We ran one-shot HSE06 on r2SCAN+rVV10 orbitals and geometries on a free-standing (101) film of 12 cation layers cut from polar orthorhombic (Pca21) ZrO2 (polar axis c, with 3 H2O taken up on each face and 1 × (H⁺ taken off on the positive face and H⁺ added on the negative face) per 37 Å² cell) (remark: not checked against measurements; sensitive to the arrangement of H; the k-mesh can miss a band edge) and found that its ionization energy at the positive polar face is 6.27 eV, its ionization energy of the negative polar surface is 6.13 eV, its electron affinity (EA) on the face with positive polarisation charge is 0.89 eV, its electron affinity (negative polarization face) is 0.75 eV and its calculated bandgap energy (counting any surface states) is 5.38 eV.
When wurtzite-type Al0.67Sc0.33N with lutetium substituted on 8.33% of the cation sites (stress-free, one quasi-random Al28Sc16Lu4N48 cell) is calculated with GGA-PBEsol, the longitudinal sound velocity v33^D is 7.43 km/s.
When Al_2 on Si(111):CH3, one CH3 per outermost Si atom (lowest flat-lying form) is calculated with r2SCAN+rVV10, the shortest Al-Al distance in the cluster is 2.70 angstrom, the shortest distance to a surface H atom is 2.75 angstrom, the net atomic charge summed over the cluster, Bader method is 0.05 e, the sum of the Hirshfeld spin moments of the cluster atoms is 1.8 μB and the E_adh (vs. isolated cluster at its as-adsorbed geometry, positive if bound) is 0.41 eV.
We ran optB88-vdW//rev-vdW-DF2 on W(110) with adsorbed WO2I (remark: the same calculation in rev-vdW-DF2 missed its lab check; some starts fell apart, so it may be short-lived) and found that its binding energy to the surface (negative if bound) is -5.37 eV and its formation energy referenced to solid W and gas-phase HI, H2O and H2 is -3.92 eV.
When GaN (wurtzite), Ca content 16.7% and Zr content 16.7% of cation sites (stress-free, one quasi-random Ga32Ca8Zr8N48 cell, uniform polarization reversal through the layered hexagonal structure) is calculated with HSE06 on r2SCAN+rVV10 geometries, the calculated bandgap energy (at the transition state) is 2.25 eV.
We ran transition-state theory on RPBE with r2SCAN+rVV10's prefactor on a gold adatom on aluminum (111) (remark: the same calculation in r2SCAN+rVV10 missed its lab check on barriers; only a scale, as the barrier is under 3 kT) and found that its hopping rate per path in the easiest direction at 250 °C is 8.4e+10 s⁻¹ and its hopping rate per path in the easiest direction at 400 °C is 1.6e+11 s⁻¹.
We ran r2SCAN ΔSCF on an O atom (neighbours Zn at 1.98 Å (which has 4 O), Zn at 2.03 Å (4 O), In at 2.15 Å (5 O), In at 2.28 Å (4 O); 2.82 Å from the defect) at an O vacancy (charge 0; the missing O was bonded to 2 In and 2 Zn; nearest metals In at 2.1 Å, Zn at 2.1 Å, Zn at 2.6 Å, In at 3.2 Å and In at 3.5 Å) in non-crystalline In–Ga–Zn oxide with [In]:[Ga]:[Zn] = 4:2:3 (remark: not checked against measurements; a learned potential made the glass; it may ionize in a larger cell; includes a lasting rearrangement of the glass) and found that its EB(O 1s) − ⟨EB(O 1s, defect-free film)⟩ is -0.16 eV.
When Sn at the C position (Sn_C) in 4H-carborundum (4H polytype, hexagonal (h) C site, charge +2, no free-carrier scattering, averaged over directions) is calculated with PBEsol (partly with r2SCAN force constants) + T-matrix and Boltzmann transport (remark: the same calculation in r2SCAN missed its lab check on dopants that give free carriers; the defect's scattering is probably a little low; rough, as its electronic state depends on the k-points; the force constants are rough; sensitive to a small gap between the defect's levels), the defect concentration nd that lowers κL by 10% at 300 K is 8.3e+17 per cm³ and the defect concentration nd that lowers κL by 50% at 300 K is 1.6e+19 per cm³.
We ran r²SCAN on an O atom (bonded to 3 In and 1 Zn; 2.88 Å from the defect) at an O vacancy holding one H (charge +1; as H on metal; the missing O was bonded to 3 In; nearest metals In at 2.0 Å, In at 2.1 Å, In at 2.8 Å, In at 3.3 Å and In at 3.7 Å) in amorphous In-Zn mixed oxide with a molar In-to-Zn ratio of 2:1 (remark: such values missed their lab check; a learned potential made the glass) and found that its NQCC C_Q for ¹⁷O is -1.87 MHz and its quadrupolar asymmetry parameter ηQ is 0.51.
We ran r2SCAN on r2SCAN+rVV10 geometries on a C atom (in C2H5Zn; bonded to 2 H, C and Zn) of the adsorbed product of the step ZnEt2 → ZnEt* + Et* on bare Ru(0001) slab (coverage 0.99 per nm²) (remark: the product may have lower forms; a charge-transfer final state, so the main line may lie higher) and found that its atoms-in-molecules (AIM) charge on C with the core vacancy present and its charge counted is -1.12 e and its increase in the adsorbate's Bader electron population with the core hole (an overestimate of the charge transfer) is 0.67.
When the reaction O-H* + Ru(C6H6)(chd) → O-Ru(C6H6)(chd·H)* (Ru(C6H6)(chd) = (benzene)(1,3-cyclohexadiene)ruthenium) at a full inhibitor layer of (dimethylamino)trimethylsilane (bound by SiMe3(NMe2) + H* → SiC3H9* + C2H7N; 2.8 per nm²) on a-SiO2 slab with 4.1 surface OH per nm² (1.45 nm² cell, gas at 10 Pa) is calculated with transition-state theory on optB88-vdW//r2SCAN+rVV10 (remark: not checked against measurements; a spectator ligand has slipped on or left its metal; one patch of a glass that a learned potential made; the product can fall back, so it assumes a further step that takes 1 s; the slab has a lower form; with estimated vibrations), the log10 of the net rate per site in s⁻¹ at 150 °C, ignoring competing reactions is -41.6, the log10 of the net rate per site in s⁻¹ at 250 °C, ignoring competing reactions is -36.6 and the log10 of the net rate per site in s⁻¹ at 350 °C, ignoring competing reactions is -33.2.
When the gas-phase reaction HfI2 → HfI + I is calculated with a collision-limit estimate on PBE0-D3(BJ) (remark: not checked against measurements; spin-orbit coupling is treated only roughly), the log10 of the upper limit to the high-pressure-limit rate constant (s⁻¹) at 200 °C is -25.2, the log10 of the upper limit to the high-pressure-limit rate constant (s⁻¹) at 300 °C is -17.9 and the log10 of the upper limit to the high-pressure-limit rate constant (s⁻¹) at 400 °C is -12.7.
When the aqueous conversion of [Cu(C6H4NO2)(H2O)4]⁺ (octahedral, doublet, ligand bound by 1 carboxyl O and 1 ring N) to [Cu(C6H4NO2)(H2O)3]⁺ (square pyramidal, doublet, ligand bound by 1 carboxyl O and 1 ring N) (balanced by liquid water; ligand, in any protonation state: picolinate) is calculated with ωB97M-V/SMD//B3LYP-D4 with no outer waters (remark: not checked against measurements), the standard ΔG at 25 °C is -2.4 kJ mol⁻¹.
When the aqueous equilibrium [TaO(OH)3(H2O)2] + C4H7NO4 ⇌ [Ta(C4H5NO4)(OH)3] + 3 H2O (ligand, in any protonation state: L-aspartate) is calculated with PBE0-D3(BJ)/SMD//B3LYP-D4 with no outer waters (remark: not checked against measurements, and ωB97M-V/SMD's mean absolute error on binding constants is 8.1 log units), the logarithm of the equilibrium constant (log_10 K) at 25 °C is 9.5.
We ran r2SCAN+rVV10 on rev-vdW-DF2 geometries on an ordered monolayer of the phosphonic acid C12H27O3P (R-PO(OH)2 → RPO3* + H2, R = dodecyl) on adsorbate-free Cu(111) surface (5.21 molecules per nm², 2 per cell) (remark: not checked against measurements; includes a rearrangement of the surface; without spin, though the layer may be magnetic) and found that its SAM formation energy per molecule vs the unfunctionalized surface and gas-phase precursor (negative if exothermic) is -1.47 eV.
When the H3PO4-promoted aqueous-phase hydrolysis of the Si-O linkage in the Si(OSiH3)2(OCH3)-OSiH3 cluster representing SiO2 (3 further explicit waters, etchant at 1 mol/L, associative path) is calculated with LC-ωPBE-D3(BJ)/SMD//B3LYP-D4 (remark: this method missed its lab check), the Gibbs free energy of the third intermediate (adduct) relative to the separated reactants at 25 °C is 62.3 kJ mol⁻¹, the Gibbs energy of the fourth transition state relative to the separated reactants (Si-O breaks and 3 H transfers, 25 °C) is 99.0 kJ/mol and the relative Gibbs energy of the post-reaction complex (25 °C, separated reactants as zero) is 38.2 kJ mol⁻¹.